We ran PBEsol ΔSCF on r2SCAN+rVV10 geometries on a surface Ru atom (bonded to 9 Ru, and to C of the adsorbate; level with the adsorbate-free surface's top heavy atom) beside intact adsorbed CF3 on clean Ru(0001) (θ = 0.99 nm⁻²) (remark: its lab check passed, but had no case like this) and found that its Ru 3d5/2 core-level binding energy relative to E_F (calibrated against one experimental peak) is 279.76 eV and its ruthenium 3d5/2 core-electron binding energy shift (ΔCEBE) from the same level in the substrate is -0.23 eV.

When a surface Ru atom (bonded to 6 Al and 4 Ru, and to Mo of the adsorbate; 0.3 Å below the adsorbate-free surface's top heavy atom) beside intact adsorbed MoF6 on clean (110) surface of RuAl (θ = 1.00 nm⁻²) is calculated with RPBE ΔSCF on r2SCAN+rVV10 geometries (remark: its lab check passed, but had no case like this; partly dissociated, with a bond stretched by over 18%; its calibration, in a metal, may not carry over; at best metastable, as a reacted form is lower), the Ru 3d5/2 core-level binding energy relative to E_F (calibrated against one experimental peak) is 279.23 eV.